Simulation summary

When LiAgAl2S4 [I-42m] is calculated with vdW-DF2 (remark: doubtful), the hole effective mass mh* harmonically averaged over directions is 1.232 m_e.

We ran SCAN on Y2ScInN4 [Cmmm] and found that its hole effective mass mh* harmonically averaged over directions is 0.416 m_e.

When CsLiAgCl2I [P21] is calculated with PBEsol (remark: doubtful), the hole effective mass mh* harmonically averaged over directions is 1.763 m_e.

We ran r2SCAN on Al3AsSb2 [P3m1] and found that its hole effective mass mh* harmonically averaged over directions is 0.219 m_e.

When AgBS2 [C2/c] is calculated with LDA, the hole effective mass mh* harmonically averaged over directions is 0.612 m_e.

When Pb3Zn2Te5 [I-4m2] is calculated with LDA (remark: doubtful: the gap is so narrow that the bands may be inverted), the hole effective mass mh* harmonically averaged over directions is 0.366 m_e.

When Cd4Pb2Se3STe2 [C2] is calculated with r2SCAN (remark: doubtful), the hole effective mass mh* harmonically averaged over directions is 0.773 m_e.

When YTlGeBr6 [P312] is calculated with mBEEF, the hole effective mass mh* harmonically averaged over directions is 2.093 m_e.

When RbScS2O8 [P-3m1] is calculated with LDA (remark: doubtful), the hole effective mass mh* harmonically averaged over directions is 3.103 m_e.

When Na4Ag2PSb [Amm2] is calculated with MS1 (remark: doubtful), the hole effective mass mh* harmonically averaged over directions is 0.347 m_e.

We ran PBEsol on In3GaTeSe2S [Pm] (remark: doubtful: it relaxed to a cell whose proportions differ from the given one's by over 8%) and found that its hole effective mass mh* harmonically averaged over directions is 0.586 m_e, its isotropic shear modulus μ (Hill approximation) is 20.83 GPa, its Hill-averaged Young's modulus is 51.95 GPa, its maximum zone-centre vibrational frequency of the computational cell is 311.0 cm-1, its ΔE_mix vs. Pm In3GaTeS3 and Pm In3GaTeSe3 is -1.338 meV/atom and its Poisson's ratio (Voigt–Reuss–Hill average) is 0.247.

When CsRbPbZn2S4 [Cm] is calculated with mTASK, the hole effective mass mh* harmonically averaged over directions is 1.247 m_e.

We ran r2SCAN on Na2CuNbS4 [I-42m] and found that its hole effective mass mh* harmonically averaged over directions is 1.698 m_e.

When Mg2YSbO6 [R-3] is calculated with PBEsol, the hole effective mass mh* harmonically averaged over directions is 1.948 m_e, the isotropic shear modulus μ (Hill approximation) is 79.92 GPa, the Hill-averaged Young's modulus is 201.6 GPa, the elastic constant C11 is 276.4 GPa and the elastic constant C12 is 91.56 GPa.

When BaPbWO6 [P312] is calculated with HLE17 (remark: doubtful), the hole effective mass mh* harmonically averaged over directions is 5.723 m_e.

When Ba2Cu2STe2 [C2/m] is calculated with PBEsol, the hole effective mass mh* harmonically averaged over directions is 0.516 m_e, the isotropic shear modulus μ (Hill approximation) is 22.31 GPa, the Hill-averaged Young's modulus is 57.56 GPa, the maximum zone-centre vibrational frequency of the computational cell is 268.4 cm-1, the Poisson's ratio (Voigt–Reuss–Hill average) is 0.290 and the longitudinal sound velocity vl (polycrystalline) is 3.493 km/s.